Calculated properties

crystal, system, functional, remark, isotropic ²⁹Si hyperfine coupling a [MHz], axial ²⁹Si hyperfine coupling b (A∥ = a + 2b) [MHz]
c-Si, "Zn_Si-Sn_Si complex, charge -1, spin 1/2, about C3v symmetry, nucleus: Si with 4 Si at 2.35 to 2.36 Å, 5.89 Å from the atom with the most spin, mean of 3 alike", r2SCAN on HSE06 geometries, the isotropic part lacks core polarization, -21.6, -4.04